Calculated properties

We ran DD-PBE0 on HSE06 geometries on Be on Ga's site next to Zr on Ga's site in beta-Ga2O3 (C2/m) (charge +1, spin 1/2, on the Ga site with 4 O at a mean 1.84 Å and the Ga site with 6 O at a mean 2.00 Å, about C1 symmetry, nucleus: Ga with 6 O at 1.91 to 2.11 Å, 2.11 Å from the atom with the most spin) (remark: the isotropic part lacks core polarization) and found that its isotropic hf interaction constant a of ⁶⁹Ga is -44.8 MHz and its axial hyperfine coupling constant b of ⁶⁹Ga (with A∥ = a + 2b) is -0.80 MHz.
When the (Sc_Ga + Zn_Ga) complex in wurtzite gallium nitride (P6_3mc, hexagonal) (charge 0, spin 1/2, about Cs symmetry, nucleus: Ga with 4 N at 1.91 to 1.95 Å, 3.82 Å from the atom with the most spin, mean of 2 alike) is calculated with r2SCAN on HSE06 geometries (remark: the isotropic part lacks core polarization; in a test radical the isotropic part was over 25% off the all-electron value), the isotropic hf interaction constant a of ⁶⁹Ga is -19.8 MHz and the axial hyperfine coupling constant b of ⁶⁹Ga (with A∥ = a + 2b) is -0.49 MHz.
When the (S_P + V_Ga) complex in cubic gallium phosphide (charge -1, spin 1/2, about Cs symmetry, nucleus: Ga with 4 P at 2.37 to 2.41 Å, 2.37 Å from the atom with the most spin, mean of 2 alike) is calculated with DD-PBE0 on HSE06 geometries (remark: the isotropic part lacks core polarization), the isotropic hf interaction constant a of ⁶⁹Ga is 25.8 MHz and the axial hyperfine coupling constant b of ⁶⁹Ga (with A∥ = a + 2b) is 8.07 MHz.